Simulation summary

## a-InGaZnO₄ at a low density of 5.24 g/cm³, O atom (neighbours Zn at 1.97 Å (which has 4 O), In at 2.07 Å (6 O), In at 2.14 Å (5 O)), defect-free, quenched sample 3, 1 eV broadening, energy scale calibrated to ZnO's measured peak
LAK with a full core hole on r2SCAN geometries results
remark: not checked against measurements; a learned potential made the glass
O K-edge XANES peak height (absolute cross section, peak 1 of 5): 0.85 Mb
O K-edge XAS peak cross-section (peak 2 of 5): 0.83 Mb
σ_peak (O K-edge XAS, peak 3 of 5): 0.45 Mb
oxygen K-edge X-ray absorption cross section at peak 4 of 5: 0.49 Mb
oxygen K-edge X-ray absorption cross section at peak 5 of 5: 0.38 Mb